Relaxed structures from a DFT study of Sn on As's site in Ga7AlAs8 (F-43m)

They can include metastable forms and reference structures, such as a clean host or a free molecule. Learned potentials proposed many of the starting structures, and made any amorphous part.

A periodic cell (Al4As31Ga28Sn, charge +1, net moment 2 μB), relaxed in DD-RSH-CAM:
64
Lattice="0 11.3396 0 -11.3396 0 0 0 0 11.3396" pbc="T T T"
Ga -8.486 2.856 0.008
Ga -5.688 5.654 0.009
Al -0.023 5.658 0.016
Al -5.682 11.319 0.016
Ga -11.216 0.125 0.076
Ga -2.923 8.418 0.088
As -7.084 1.417 1.414
As -1.439 1.433 1.438
As -9.924 4.257 1.414
As -4.261 4.252 1.425
As -1.425 7.048 1.45
As -7.09 7.081 1.425
As -9.908 9.901 1.438
As -4.293 9.916 1.45
Ga -8.494 0.022 2.846
Ga -11.319 2.847 2.846
Ga -5.672 2.837 2.834
Ga -8.504 5.668 2.835
Ga -0.017 8.493 2.838
Ga -2.848 11.324 2.838
Ga -2.846 5.659 2.852
Ga -5.682 8.495 2.852
As -4.256 1.418 4.25
As -9.923 7.086 4.249
As -7.088 9.917 4.25
As -9.932 1.409 4.263
As -7.087 4.253 4.254
As -1.424 4.254 4.25
As -4.273 7.068 4.264
As -1.417 9.924 4.251
Ga -2.846 2.857 5.647
Ga -8.484 8.495 5.648
Ga -2.84 8.5 5.644
Ga -5.681 0.017 5.656
Ga -8.503 2.838 5.662
Ga -11.323 5.66 5.656
Al -5.68 5.661 5.675
Al -0.01 11.332 5.66
As -1.397 1.461 7.038
As -9.881 9.944 7.038
As -7.089 1.419 7.084
As -9.922 4.252 7.085
As -4.257 4.257 7.083
As -7.083 7.084 7.083
As -1.44 7.068 7.072
As -4.273 9.901 7.072
Ga -2.913 0.133 8.376
Ga -11.209 8.428 8.376
Ga -5.679 2.847 8.487
Ga -0.003 2.851 8.506
Ga -8.494 5.663 8.488
Ga -2.848 5.666 8.519
Ga -5.675 8.494 8.52
Ga -8.49 11.338 8.505
As -9.882 1.459 9.904
As -7.088 4.253 9.926
As -1.418 4.257 9.925
As -4.291 7.05 9.932
As -7.084 9.924 9.925
Sn -1.445 9.897 9.944
As -4.284 1.423 9.951
As -9.918 7.057 9.951
Ga -2.84 2.853 11.338
Ga -8.488 8.501 11.337

A periodic cell (Al4As31Ga28Sn, net moment 1 μB), relaxed in DD-RSH-CAM:
64
Lattice="0 11.3396 0 -11.3396 0 0 0 0 11.3396" pbc="T T T"
Ga -8.488 2.853 0
Ga -5.684 5.658 0
Al -0.011 5.662 0.009
Al -5.678 11.331 0.009
Ga -11.233 0.108 0.072
Ga -2.898 8.443 0.067
As -7.089 1.415 1.414
As -1.442 1.432 1.427
As -9.926 4.252 1.414
As -4.258 4.259 1.423
As -1.426 7.049 1.441
As -7.083 7.083 1.424
As -9.909 9.898 1.427
As -4.292 9.915 1.441
Ga -8.5 0.013 2.845
Ga -11.328 2.841 2.845
Ga -5.67 2.836 2.833
Ga -8.504 5.67 2.833
Ga -0.016 8.491 2.836
Ga -2.85 11.325 2.836
Ga -2.84 5.665 2.852
Ga -5.676 8.501 2.853
As -1.422 4.252 4.247
As -9.923 7.083 4.25
As -7.089 9.919 4.246
As -9.944 1.398 4.264
As -4.259 1.417 4.25
As -7.087 4.253 4.251
As -4.262 7.079 4.271
As -1.419 9.922 4.253
Ga -2.84 2.854 5.65
Ga -5.68 0.007 5.665
Ga -8.51 2.831 5.659
Ga -11.333 5.662 5.665
Al -5.675 5.665 5.672
Ga -8.487 8.501 5.651
Ga -2.833 8.508 5.676
Al -0.017 11.325 5.682
As -1.423 1.451 7.046
As -9.891 9.918 7.045
As -7.095 1.42 7.08
As -9.921 4.246 7.08
As -4.259 4.26 7.078
As -7.081 7.082 7.078
As -1.41 7.077 7.08
As -4.264 9.93 7.081
Ga -2.9 0.127 8.47
Ga -0.012 2.842 8.495
Ga -5.693 2.859 8.494
Ga -8.482 5.649 8.495
Ga -2.84 5.676 8.505
Ga -11.215 8.441 8.47
Ga -5.666 8.501 8.506
Ga -8.498 11.328 8.494
As -9.891 1.449 9.9
As -4.321 1.458 9.933
As -7.088 4.253 9.921
As -1.419 4.259 9.922
As -9.884 7.019 9.933
As -4.282 7.059 9.929
As -7.081 9.924 9.923
Sn -1.441 9.899 9.894
Ga -2.853 2.85 11.328
Ga -8.491 8.488 11.327

A periodic cell (Al4As31Ga28Sn, charge -1), relaxed in DD-RSH-CAM:
64
Lattice="0 11.3396 0 -11.3396 0 0 0 0 11.3396" pbc="T T T"
Al -0.005 5.667 0.006
Ga -2.878 8.464 0.04
Al -5.675 11.336 0.007
Ga -11.293 0.048 0.061
As -7.086 1.418 1.417
As -1.41 1.453 1.447
As -9.924 4.255 1.416
As -4.251 4.257 1.416
As -7.085 7.089 1.415
As -1.422 7.061 1.436
As -9.888 9.932 1.448
As -4.28 9.919 1.436
Ga -2.837 0.004 2.827
Ga -5.667 2.837 2.83
Ga -8.504 5.674 2.83
Ga -2.832 5.667 2.844
Ga -11.337 8.504 2.827
Ga -5.675 8.508 2.843
Ga -8.493 0.003 2.855
Ga -11.337 2.847 2.854
As -1.421 4.255 4.247
As -7.085 9.92 4.248
As -9.937 1.404 4.27
As -4.257 1.419 4.252
As -7.088 4.253 4.255
As -9.923 7.083 4.252
As -4.264 7.078 4.261
As -1.415 9.926 4.251
Ga -5.69 0 5.655
Ga -8.512 2.829 5.67
Ga -2.832 2.851 5.653
Al -5.676 5.665 5.673
Ga -0.002 5.65 5.655
Ga -8.491 8.509 5.653
Ga -2.836 8.505 5.669
Al -0.012 11.329 5.687
As -7.095 1.415 7.089
As -1.431 1.441 7.056
As -9.925 4.247 7.089
As -4.259 4.257 7.081
As -7.084 7.082 7.08
As -1.408 7.058 7.053
As -9.901 9.909 7.057
As -4.283 9.933 7.053
Ga -2.898 0.054 8.457
Ga -5.685 2.848 8.505
Ga -0.004 2.822 8.507
Ga -8.493 5.656 8.504
Ga -2.836 5.678 8.501
Ga -11.287 8.442 8.458
Ga -5.663 8.504 8.5
Ga -8.52 11.337 8.507
As -9.9 1.442 9.939
As -4.298 1.439 9.924
As -7.085 4.256 9.922
As -1.415 4.257 9.922
As -9.9 7.043 9.924
As -4.278 7.063 9.93
As -7.084 9.926 9.921
Sn -1.409 9.933 9.91
Ga -2.838 2.831 11.334
Ga -8.491 2.851 11.333
Ga -5.68 5.661 11.334
Ga -8.511 8.504 11.334

A periodic cell (Al4As31Ga28Sn, charge +1), relaxed in DD-RSH-CAM with forces of up to 0.17 eV/Å left:
64
Lattice="0 11.3396 0 -11.3396 0 0 0 0 11.3396" pbc="T T T"
Ga -8.483 2.858 0.005
Ga -5.689 5.656 0.008
Al -0.014 5.661 0.007
Al -5.682 11.324 0.009
Ga -11.195 0.177 0.091
Ga -2.915 8.427 0.085
As -7.092 1.409 1.409
As -1.468 1.423 1.418
As -9.93 4.249 1.409
As -4.265 4.26 1.433
As -1.429 7.041 1.442
As -7.087 7.081 1.429
As -9.938 9.878 1.401
As -4.298 9.912 1.443
Ga -8.503 0.022 2.839
Ga -11.319 2.845 2.845
Ga -5.674 2.836 2.837
Ga -8.505 5.668 2.835
Ga -0.031 8.485 2.841
Ga -2.855 11.31 2.842
Ga -2.845 5.668 2.859
Ga -5.675 8.497 2.856
As -4.256 1.413 4.246
As -1.428 4.25 4.245
As -9.925 7.083 4.243
As -7.089 9.914 4.246
As -9.952 1.387 4.259
As -7.089 4.251 4.25
As -4.261 7.082 4.277
As -1.419 9.921 4.256
Ga -2.845 2.857 5.65
Ga -8.485 8.496 5.649
Ga -5.666 0.017 5.675
Ga -8.508 2.829 5.65
Ga -11.323 5.668 5.667
Al -5.674 5.667 5.673
Ga -2.824 8.51 5.68
Al -0.018 11.318 5.684
As -1.416 1.456 7.039
As -9.884 9.917 7.04
As -7.093 1.421 7.075
As -9.914 4.247 7.07
As -4.26 4.26 7.076
As -7.079 7.082 7.076
As -1.414 7.079 7.091
As -4.243 9.921 7.106
Ga -2.895 0.185 8.485
Ga -5.696 2.868 8.489
Ga -0.012 2.86 8.483
Ga -8.473 5.645 8.488
Ga -2.841 5.672 8.51
Ga -11.175 8.439 8.475
Ga -5.668 8.498 8.513
Ga -8.487 11.323 8.484
As -9.886 1.456 9.873
As -4.335 1.468 9.944
As -7.087 4.252 9.918
As -1.417 4.258 9.92
As -9.875 7.003 9.934
As -4.287 7.051 9.927
As -7.084 9.922 9.919
Sn -1.466 9.861 9.878
Ga -2.862 2.871 11.328
Ga -8.482 8.481 11.32
